DFT results

TaPtNi2 [P4/mmm] | OFR2 | DOS near EF (about ±0.2 eV) 1.230 states/eV per atom | Fermi velocity averaged over the Fermi surface 1.947 10⁵ m/s
rhombohedral perovskite LaNiO3, +2.4% axial strain in the [1-100] direction | r²SCAN (remark: doubtful: the differences between the cells may be largely numerical noise or rounding) | DOS near EF (about ±0.2 eV) 0.294 states/eV per atom
ZrCo7 [P-6m2], on the lattice of TiCo7 | MS-PBEl | DOS near EF (about ±0.2 eV) 0.846 states/eV per atom | spin polarisation of the electronic states near the Fermi level -56.77 % | largest local spin magnetic moment μ_spin 1.666 Bohr magnetons
Ti3Co4 [I4/mmm] | r²SCAN | DOS near EF (about ±0.2 eV) 0.595 states/eV per atom | spin polarisation of the electronic states near the Fermi level -12.03 % | Hill shear modulus 87.67 GPa | Hill-averaged Young's modulus 221.5 GPa | c11 259.5 GPa | c12 105.9 GPa
In3BN2P2 [P3m1], -3.6% biaxial strain in the (0001) plane | vdW-DF3-opt1 | DOS near EF (about ±0.2 eV) 0.143 states/eV per atom
WTaMoRu5 [Cm] | PBEsol | DOS near EF (about ±0.2 eV) 0.897 states/eV per atom
Fe5SnAl4 [P4/mmm], fixed Fe5GaAl4 cell | LDA | DOS near EF (about ±0.2 eV) 1.041 states/eV per atom | spin polarisation of the electronic states near the Fermi level -40.83 % | largest local spin magnetic moment μ_spin 0.657 Bohr magnetons
Sc2TeS [P4/mmm], on the lattice of Sc2TeSe | WC | DOS near EF (about ±0.2 eV) 0.762 states/eV per atom | Fermi velocity averaged over the Fermi surface 5.045 10⁵ m/s
NbTe2 [Fmm2] | rVV10 | DOS near EF (about ±0.2 eV) 1.020 states/eV per atom | Fermi velocity averaged over the Fermi surface 2.353 10⁵ m/s
HfPdCo [I4mm] | PBEsol+SOC | DOS near EF (about ±0.2 eV) 1.029 states/eV per atom | largest local spin magnetic moment μ_spin 1.100 Bohr magnetons | largest magnitude of the atomic orbital moment μL 0.081 Bohr magnetons
Zr2TaTe6 [C2/m], applied [100]–[010] shear of +4.5% | HSE06+D3(BJ) | DOS near EF (about ±0.2 eV) 0.327 states/eV per atom
La6InGa2 [P-62m] | HSE06 | DOS near EF (about ±0.2 eV) 0.638 states/eV per atom
Ta2Co [I4/mcm], +3% axial strain in the [110] direction | PBEsol (remark: doubtful: the average over energy may be far from the value at the Fermi level itself, and can even change the other way) | DOS near EF (about ±0.2 eV) 0.846 states/eV per atom
Fe6AlGe [P4/mmm] | HSE06 | DOS near EF (about ±0.2 eV) 0.379 states/eV per atom | spin polarisation of the electronic states near the Fermi level -32.42 % | largest local spin magnetic moment μ_spin 3.024 Bohr magnetons
ZnIr2Ge [Fm-3m] | HSE06 | DOS near EF (about ±0.2 eV) 0.157 states/eV per atom
Pt8Ni [I4/mmm] | PBEsol | DOS near EF (about ±0.2 eV) 1.599 states/eV per atom | spin polarisation of the electronic states near the Fermi level -27.89 % | Hill shear modulus 83.03 GPa | Hill-averaged Young's modulus 226.7 GPa | c11 401.0 GPa | c12 198.6 GPa